Within HSE06 on r2SCAN geometries, a Zn atom (bonded to 4 O; 2.71 Å from the defect) at interstitial H (charge -1; as a hydroxyl; nearest metals Zn at 2.5 Å, Zn at 2.6 Å, Zn at 2.6 Å, Zn at 2.7 Å and In at 2.7 Å) in amorphous In-Zn oxide (In:Zn = 1:5) (remark: such values missed their lab check; a learned potential made the glass; it may ionize in a larger cell; metals trap two of the electrons, and in HSE06 such forms are almost never as stable as charge +1; includes a lasting rearrangement of the glass) is found to have a C_Q(⁶⁷Zn) of 14.2 MHz.